{"formula": "orthorhombic Cl3 Cu1 I1 Rb2", "sg": "#41", "xc": "r2SCAN+U+rVV10", "electric field gradient Vzz at Cu [×10²¹ V/m²]": -10.4, "(Vxx − Vyy)/Vzz at the Cu site": 0.03, "absolute value of eQV_zz/h at the copper nucleus [MHz]": 55.2, "highest zero-field quadrupole resonance frequency of the Cu nuclei [MHz]": 27.6, "electric field gradient Vzz at I [×10²¹ V/m²]": 38.7, "(Vxx − Vyy)/Vzz at the I site": 0.14}
{"formula": "orthorhombic Ag1 Br4 Na1 Sr1", "sg": "#74", "xc": "r2SCAN+rVV10", "electric field gradient Vzz at Sr [×10²¹ V/m²]": 1.44, "(Vxx − Vyy)/Vzz at the Sr site": 0.81, "absolute value of eQV_zz/h at the strontium nucleus [MHz]": 10.6, "highest zero-field quadrupole resonance frequency of the Sr nuclei [MHz]": 1.67}
{"formula": "orthorhombic Cu1 La1 Sn2", "sg": "#63", "xc": "DFT (r2SCAN)", "electric field gradient Vzz at La [×10²¹ V/m²]": -3.10, "(Vxx − Vyy)/Vzz at the La site": 0.66, "absolute value of eQV_zz/h at the lanthanum nucleus [MHz]": 15.4, "highest zero-field quadrupole resonance frequency of the La nuclei [MHz]": 3.15, "electric field gradient Vzz at Cu [×10²¹ V/m²]": -0.57, "(Vxx − Vyy)/Vzz at the Cu site": 0.34}
{"formula": "cubic Nb1 W4 Zr1", "sg": "#216", "xc": "DFT (r2SCAN)", "electric field gradient Vzz at Zr [×10²¹ V/m²]": 0.00, "electric field gradient Vzz at Nb [×10²¹ V/m²]": 0.00, "electric field gradient Vzz at W [×10²¹ V/m²]": -17.1, "(Vxx − Vyy)/Vzz at the W site": 0.00}
{"formula": "trigonal Br1 Cl3 H2 Y2", "sg": "#156", "xc": "r2SCAN+rVV10", "electric field gradient Vzz at Br [×10²¹ V/m²]": 5.45, "(Vxx − Vyy)/Vzz at the Br site": 0.00, "absolute value of eQV_zz/h at the bromine nucleus [MHz]": 40.7, "highest zero-field quadrupole resonance frequency of the Br nuclei [MHz]": 20.3}
{"formula": "monoclinic Gd1 O16 P4 Y3", "sg": "#8", "xc": "DFT (r2SCAN)", "electric field gradient Vzz at Gd [×10²¹ V/m²]": -5.43, "(Vxx − Vyy)/Vzz at the Gd site": 0.29, "absolute value of eQV_zz/h at the gadolinium nucleus [MHz]": 167, "highest zero-field quadrupole resonance frequency of the Gd nuclei [MHz]": 84.5}
{"formula": "LaCu4Al2", "sg": "I4/mmm", "xc": "DFT (r2SCAN)", "electric field gradient Vzz at La [×10²¹ V/m²]": -6.42, "(Vxx − Vyy)/Vzz at the La site": 0.00, "absolute value of eQV_zz/h at the lanthanum nucleus [MHz]": 32.0, "highest zero-field quadrupole resonance frequency of the La nuclei [MHz]": 6.85, "electric field gradient Vzz at Cu [×10²¹ V/m²]": 1.10, "(Vxx − Vyy)/Vzz at the Cu site": 0.44}
{"formula": "monoclinic Be2 In1 O6 P1", "sg": "#15", "xc": "DFT (r2SCAN)", "electric field gradient Vzz at Be [×10²¹ V/m²]": 0.48, "(Vxx − Vyy)/Vzz at the Be site": 0.14, "absolute value of eQV_zz/h at the beryllium nucleus [MHz]": 0.615, "highest zero-field quadrupole resonance frequency of the Be nuclei [MHz]": 0.309, "electric field gradient Vzz at In [×10²¹ V/m²]": -10.3, "(Vxx − Vyy)/Vzz at the In site": 0.87}